{"formula": "HfMoO5", "sg": "P-1, no. 2", "xc": "r2SCAN+rVV10", "mean atomic volume [Å^3/atom]": 12}
{"formula": "CoGaTaS5", "sg": "Pnma, no. 62", "xc": "r2SCAN+rVV10", "mean atomic volume [Å^3/atom]": 21}
{"formula": "InTaO", "sg": "P21/m, no. 11", "xc": "r²SCAN", "mean atomic volume [Å^3/atom]": 18}
{"formula": "VCuSi", "sg": "Pnma, no. 62", "xc": "r²SCAN", "mean atomic volume [Å^3/atom]": 13}
{"formula": "LaFeRuGe2", "sg": "I-4m2", "case": "no spin", "xc": "r²SCAN", "mean atomic volume [Å^3/atom]": 18}
{"formula": "Cd3SeS2", "sg": "P-3m1, no. 164", "xc": "r2SCAN+rVV10", "mean atomic volume [Å^3/atom]": 21}
{"formula": "Nb2Fe3Zn", "sg": "P63/mmc, no. 194", "xc": "r²SCAN", "mean atomic volume [Å^3/atom]": 14}
{"formula": "GaNbO2", "sg": "Pm, no. 6", "xc": "r²SCAN", "mean atomic volume [Å^3/atom]": 15}
{"formula": "HfTa2C2", "sg": "R-3m, no. 166", "case": "NM calculation", "xc": "r²SCAN", "mean atomic volume [Å^3/atom]": 13}
{"formula": "IrSb2O5", "sg": "P21/c, no. 14", "xc": "r2SCAN+rVV10", "mean atomic volume [Å^3/atom]": 12}
{"formula": "MoSi2O7", "sg": "P21, no. 4", "xc": "r2SCAN+rVV10", "mean atomic volume [Å^3/atom]": 13}
{"formula": "Y2ZrGeSe6", "sg": "P2/c", "xc": "HSE06+D3", "mean atomic volume [Å^3/atom]": 26}